Ta₃Ni₅ in #123 by GGA-PBE => theoretical density 12.75 g/cm3, energy relative to competing phases 64 meV per atom, cohesive energy per atom 6.29 eV atom⁻¹, density of states at the Fermi level 0.90 per eV per atom
BaReIr₅P₂ in #123 by r²SCAN => theoretical density 14.33 g/cm3, cohesive energy per atom 6.42 eV atom⁻¹, density of states at the Fermi level 0.37 per eV per atom
NaNi₂O₄ in #141 by r²SCAN => theoretical density 4.72 g/cm3, cohesive energy per atom 4.26 eV atom⁻¹, density of states at the Fermi level 0.54 per eV per atom
CsFeF₆ in #148 by r2SCAN+U => theoretical density 3.77 g/cm3, energy relative to competing phases -73 meV per atom
TaIrGa in P63/mmc by GGA-PBE => theoretical density 15.69 g/cm3, energy relative to competing phases 19 meV per atom, cohesive energy per atom 6.49 eV atom⁻¹, density of states at the Fermi level 0.49 per eV per atom
Gd₂CS in #166 by GGA-PBE => theoretical density 7.53 g/cm3, energy relative to competing phases -49 meV per atom, cohesive energy per atom 5.81 eV atom⁻¹, density of states at the Fermi level 0.06 per eV per atom
K₃RhF₆ in #225 by r²SCAN => theoretical density 3.23 g/cm3, cohesive energy per atom 3.92 eV atom⁻¹
NbMoTe₃I in #156 by r2SCAN+rVV10 => theoretical density 7.23 g/cm3, energy relative to competing phases 42 meV per atom, cohesive energy per atom 4.05 eV atom⁻¹
NiFeF₆ in #2 by r2SCAN+U => theoretical density 4.08 g/cm3, density of states at the Fermi level 0.083 per eV per atom
BaBe2P2 in I4/mmm by r2SCAN+rVV10 => theoretical density 4.03 g/cm3, energy relative to competing phases -175 meV per atom, cohesive energy per atom 4.30 eV atom⁻¹
PtVCl6 in R-3 by r2SCAN+U => theoretical density 4.47 g/cm3, energy relative to competing phases 102 meV per atom
TlFeO₂ in #155 by r²SCAN => theoretical density 7.60 g/cm3, cohesive energy per atom 4.46 eV atom⁻¹
CaLa₂Te₄ in #122 by r2SCAN+rVV10 => theoretical density 6.13 g/cm3, energy relative to competing phases 19 meV per atom, cohesive energy per atom 4.83 eV atom⁻¹
YOs4B4 in P42/n by r²SCAN => theoretical density 13.13 g/cm3, energy relative to competing phases -8 meV per atom, cohesive energy per atom 7.25 eV atom⁻¹, density of states at the Fermi level 0.77 per eV per atom
Cs₃SbF₆ in #225 by GGA-PBE => theoretical density 4.04 g/cm3, energy relative to competing phases 57 meV per atom, cohesive energy per atom 3.75 eV atom⁻¹
LiCaN in P-62m by r²SCAN => theoretical density 2.77 g/cm3, energy relative to competing phases 73 meV per atom, cohesive energy per atom 3.52 eV atom⁻¹
Na3Cr4O12 in C2 by r2SCAN+U => theoretical density 2.84 g/cm3, energy relative to competing phases 32 meV per atom
Gd₂UO₄Se in #166 by r²SCAN => theoretical density 8.83 g/cm3, energy relative to competing phases 5 meV per atom, cohesive energy per atom 6.88 eV atom⁻¹
Sr₄CaPtPb₂ in #69 by r²SCAN => theoretical density 5.96 g/cm3, energy relative to competing phases 62 meV per atom, cohesive energy per atom 3.29 eV atom⁻¹, density of states at the Fermi level 0.50 per eV per atom
LiSbO3 in Pnna by GGA-PBE => theoretical density 5.19 g/cm3, energy relative to competing phases -56 meV per atom, cohesive energy per atom 4.38 eV atom⁻¹
BaBeC₃ in #129 by r2SCAN+rVV10 => theoretical density 3.10 g/cm3, cohesive energy per atom 5.83 eV atom⁻¹
cubic lithium zinc antimonide by GGA-PBE => theoretical density 4.92 g/cm3, energy relative to competing phases 7 meV per atom, cohesive energy per atom 2.17 eV atom⁻¹; vs experiment: LiZnSb (GaGeLi type, P63mc): density = 5.222 g/cm³
V₃CoB₂ in #38 by r²SCAN => theoretical density 6.43 g/cm3, energy relative to competing phases 31 meV per atom, cohesive energy per atom 5.82 eV atom⁻¹, density of states at the Fermi level 0.45 per eV per atom
Pd3Sn7Sb2 in P-3m1 by r²SCAN => theoretical density 7.86 g/cm3, energy relative to competing phases 35 meV per atom, cohesive energy per atom 3.57 eV atom⁻¹, density of states at the Fermi level 0.41 per eV per atom
BaCu₆S₄ in #139 by r²SCAN => theoretical density 5.96 g/cm3, cohesive energy per atom 3.96 eV atom⁻¹
Sr₂AsI in #166 by r2SCAN+rVV10 => theoretical density 4.42 g/cm3, energy relative to competing phases -57 meV per atom, cohesive energy per atom 3.81 eV atom⁻¹
Hf₂Ti₃S₂ in #12 by r²SCAN => theoretical density 8.13 g/cm3, energy relative to competing phases 75 meV per atom, cohesive energy per atom 5.64 eV atom⁻¹, density of states at the Fermi level 0.72 per eV per atom
orthorhombic palladium monosilicide by r²SCAN => theoretical density 7.56 g/cm3, energy relative to competing phases 2 meV per atom, cohesive energy per atom 4.89 eV atom⁻¹, density of states at the Fermi level 0.25 per eV per atom; vs experiment: density = 7.693 g/cm³ (MnP type, X-ray density)
CuNi₂O₃ in #15 by r2SCAN+U => theoretical density 6.78 g/cm3, energy relative to competing phases 42 meV per atom
Fe₅Al₃O₁₂ in #1 by r²SCAN => theoretical density 4.83 g/cm3, energy relative to competing phases 59 meV per atom, cohesive energy per atom 5.65 eV atom⁻¹
BaMn2N2 in I-4m2 by r²SCAN => theoretical density 5.97 g/cm3, energy relative to competing phases 90 meV per atom, cohesive energy per atom 4.20 eV atom⁻¹, density of states at the Fermi level 0.18 per eV per atom
LaCo₈Si₅ in #140 by r²SCAN => theoretical density 7.14 g/cm3, energy relative to competing phases 33 meV per atom, cohesive energy per atom 5.06 eV atom⁻¹, density of states at the Fermi level 0.35 per eV per atom